{"formula": "cubic V-Rh-Co compound V6RhCo", "sg": "Pm-3", "case": "neutral Co vacancy, 32-atom supercell, referenced to the pure elements", "xc": "DFT (r2SCAN)", "formation energy [eV]": 3.81}
{"formula": "tetragonal radium magnesium fluoride Ra2MgF6", "sg": "I4/mmm", "case": "neutral Ra vacancy, 45-atom supercell, referenced to the pure elements", "xc": "BEEF-vdW", "remark": "doubtful: it includes the strain energy of another functional's geometry", "formation energy [eV]": 12.38}
{"formula": "rhombohedral Ti2Si2MoC5", "sg": "R3m", "case": "neutral antisite Ti on the Si sublattice (site 2 of 2), 40-atom supercell, referenced to the pure elements", "xc": "DFT-LDA", "remark": "doubtful: it includes the strain energy of another functional's geometry", "formation energy [eV]": 0.09}
{"formula": "tetragonal In4GaAs2Sb3", "sg": "I-4m2", "case": "neutral antisite Ga on the In sublattice (next to 4 Sb), 30-atom supercell, referenced to the pure elements", "xc": "DFT-LDA", "remark": "doubtful: it includes the strain energy of another functional's geometry", "formation energy [eV]": 0.01}
{"formula": "MoCo3Si4", "sg": "R3", "case": "neutral Mo-on-Si antisite (next to 6 Co, 1 Mo and 6 Si), 32-atom cell, from the pure elements", "xc": "PET-OMAD-S (machine-learned potential)", "formation energy [eV]": 1.86}
{"formula": "tetragonal Y-Mn-Fe compound YMn8Fe4", "sg": "I4/mmm", "case": "neutral antisite Fe on the Mn sublattice (14-fold site), 26-atom supercell, referenced to the pure elements", "xc": "DFT (PBEsol)", "remark": "doubtful: it relaxed to a cell whose proportions differ from the given one's by over 8%", "formation energy [eV]": 0.14}
{"formula": "trigonal Sn5S4Se6", "sg": "P3m1", "case": "neutral S vacancy (site 4 of 4), 45-atom supercell, referenced to the pure elements", "xc": "PET-OMat-S+D3(BJ) (machine-learned potential)", "formation energy [eV]": 1.46}
{"formula": "RhPt2Zn", "sg": "Cmmm", "case": "neutral Pt vacancy, 32-atom cell, from the pure elements", "xc": "MACE-MPA-0 (machine-learned potential)", "formation energy [eV]": 1.69}
{"formula": "tetragonal magnesium cadmium sulfide MgCd4S5", "sg": "I-4m2", "case": "neutral Cd self-interstitial, 30-atom supercell, referenced to the pure elements", "xc": "hybrid DFT (HSE06)", "remark": "doubtful: it includes the strain energy of another functional's geometry", "formation energy [eV]": 3.65}
{"formula": "Sr2Ni4GeSi", "sg": "P-3m1", "case": "neutral Ni vacancy (next to 3 Ni and 3 Si), 32-atom cell, from the pure elements", "xc": "DFT (r2SCAN)", "formation energy [eV]": 1.01}
{"formula": "orthorhombic strontium zinc gallium germanide Sr2Zn4Ga3Ge", "sg": "C222", "case": "neutral antisite Ge on the Ga sublattice (4-fold site), 30-atom supercell, referenced to the pure elements", "xc": "PET-MAD-S 1.6 (machine-learned potential)", "formation energy [eV]": 0.14}
{"formula": "monoclinic uranium osmium silicide UOs2Si2", "sg": "C2/m", "case": "neutral Os vacancy, 30-atom supercell, referenced to the pure elements", "xc": "PET-OMat-S (machine-learned potential)", "formation energy [eV]": 1.77}
{"formula": "CaInGaF6", "sg": "P312", "case": "neutral Li interstitial, 27-atom cell, from the pure elements", "xc": "DFT (r2SCAN)", "formation energy [eV]": -1.36}
{"formula": "rhombohedral indium gallium aluminum nitride In2Ga3AlN6", "sg": "R3", "case": "neutral antisite Ga on the In sublattice (site 1 of 2), 24-atom supercell, referenced to the pure elements", "xc": "DFT (r2SCAN)", "formation energy [eV]": -1.32}
{"formula": "monoclinic Pt-Au-Zn compound Pt4AuZn10", "sg": "C2/m", "case": "neutral Zn self-interstitial, 45-atom supercell, referenced to the pure elements", "xc": "r2SCAN+SOC", "remark": "doubtful: it includes the strain energy of another functional's geometry", "formation energy [eV]": -0.64}
{"formula": "rhombohedral rubidium terbium sulfide RbTbS2", "sg": "R-3m", "case": "neutral Rb vacancy, 28-atom supercell, referenced to the pure elements", "xc": "DFT (PBEsol)", "formation energy [eV]": 2.18}